[LDA] Cd5MgTe7Zn (R3m, rhombohedral), neutral tellurium vacancy (site 7 of 7), 42-atom cell, from the pure elements (remark: doubtful: it includes the strain energy of another functional's geometry): defect formation enthalpy ΔH_f = 3.19 eV
[MACE-MPA-0 (machine-learned potential)] V3W (P4/mmm, tetragonal), neutral antisite vanadium on the tungsten sublattice, 32-atom cell, W-rich: defect formation enthalpy ΔH_f = 0.32 eV
[r2SCAN+SOC] ordered Ge0.75Si0.25 (P3, trigonal), neutral silicon vacancy (site 3 of 3), 72-atom cell, Ge-rich (remark: doubtful: it includes the strain energy of another functional's geometry): defect formation enthalpy ΔH_f = 2.56 eV
[PET-OMat-S (machine-learned potential)] AgInMg14 (P4/mmm, tetragonal), neutral magnesium vacancy (site 5 of 5), 32-atom cell, from the pure elements: defect formation enthalpy ΔH_f = 0.66 eV
[r²SCAN] Ge8NbTi3 (C222, orthorhombic), neutral antisite germanium on the titanium sublattice (site 1 of 2), 24-atom cell, from the pure elements: defect formation enthalpy ΔH_f = 4.45 eV
[MACE-MPA-0 (machine-learned potential)] Ge2SSnTe2 (P3m1, trigonal), neutral antisite tellurium on the sulfur sublattice, 24-atom cell, from the pure elements: defect formation enthalpy ΔH_f = 0.19 eV
[r²SCAN] CuGaMn4Se8 (I-4m2, tetragonal), neutral selenium vacancy (next to 1 Ga and 3 Mn), 28-atom cell, from the pure elements: defect formation enthalpy ΔH_f = 2.05 eV
[rVV10] LaCu2Bi2S2O4 (I4/mmm), neutral S vacancy, 33-atom cell, from the pure elements: defect formation enthalpy ΔH_f = 1.42 eV
[GGA-PBEsol] NiAg5Cu6Sn4 (Pm), neutral Ag vacancy (site 4 of 5), 32-atom cell, from the pure elements: defect formation enthalpy ΔH_f = 0.37 eV
[r2SCAN+D3(BJ)] Sc5Al3N8 (P4mm), neutral Al-on-Sc antisite (site 1 of 4), 32-atom cell, from the pure elements: defect formation enthalpy ΔH_f = 2.13 eV
[GGA-PBEsol] ordered In0.5Ga0.5P0.75As0.25 (Amm2, orthorhombic), neutral phosphorus vacancy (site 2 of 2), 32-atom cell, from the pure elements: defect formation enthalpy ΔH_f = 2.37 eV
[PET-MAD-S 1.6 (machine-learned potential)] MoPd12 (Im-3, cubic), neutral molybdenum interstitial, 26-atom cell, Pd-rich: defect formation enthalpy ΔH_f = 2.76 eV
[GGA-PBEsol] Al9Cu2Ni2Pt2 (P-3m1, trigonal), neutral aluminum vacancy (next to 6 Al, 4 Cu and 1 Pt), 45-atom cell, from the pure elements: defect formation enthalpy ΔH_f = 1.65 eV
[r²SCAN] Co2CrZn2 (I4/mmm, tetragonal), neutral chromium vacancy, 25-atom cell, from the pure elements: defect formation enthalpy ΔH_f = 2.20 eV
[GGA-PBEsol] CsS2Sc (R3m, rhombohedral), neutral sulfur vacancy (site 1 of 2), 28-atom cell, from the pure elements: defect formation enthalpy ΔH_f = 4.18 eV
[HSE] YbCu4Al8 (Immm), neutral Yb-on-Al antisite (14-fold site), 26-atom cell, from the pure elements (remark: doubtful: it includes the strain energy of another functional's geometry): defect formation enthalpy ΔH_f = 1.66 eV
[r2SCAN+SOC] ordered Zr2Ge0.5Si0.5 (P4/mcc, tetragonal), neutral antisite germanium on the silicon sublattice, 24-atom cell, from the pure elements (remark: doubtful: it includes the strain energy of another functional's geometry): defect formation enthalpy ΔH_f = 0.08 eV
[LDA] ordered Ga0.75Al0.25P0.75As0.25 (Pm, monoclinic), neutral antisite gallium on the phosphorus sublattice (next to 2 Al and 2 Ga), 32-atom cell, from the pure elements (remark: doubtful: it includes the strain energy of another functional's geometry): defect formation enthalpy ΔH_f = 2.94 eV
[r²SCAN] Ti6NbBi (Amm2), neutral He interstitial, 32-atom cell, from the pure elements: defect formation enthalpy ΔH_f = 2.39 eV
[SevenNet-0 (machine-learned potential)] CoNi3Si8 (Cmmm, orthorhombic), neutral silicon interstitial, 24-atom cell, from the pure elements: defect formation enthalpy ΔH_f = 3.54 eV
[AM05] Ca4Mg3 (R-3), neutral Ca vacancy (next to 2 Ca and 6 Mg), 28-atom cell, Ca-rich (remark: doubtful: it includes the strain energy of another functional's geometry): defect formation enthalpy ΔH_f = 0.92 eV
[r²SCAN] BaO8S2V (R-3, rhombohedral), neutral sulfur vacancy, 36-atom cell, from the pure elements: defect formation enthalpy ΔH_f = 1.62 eV
[HSE06+D3(BJ)] Mg2Al2Se3Te2 (P-3m1), neutral Xe interstitial, 63-atom cell, from the pure elements (remark: doubtful: it includes the strain energy of another functional's geometry): defect formation enthalpy ΔH_f = 2.84 eV
[r2SCAN+rVV10] Cu6Ge2Y (P4/mmm, tetragonal), neutral hydrogen interstitial, 36-atom cell, from the pure elements: defect formation enthalpy ΔH_f = 0.14 eV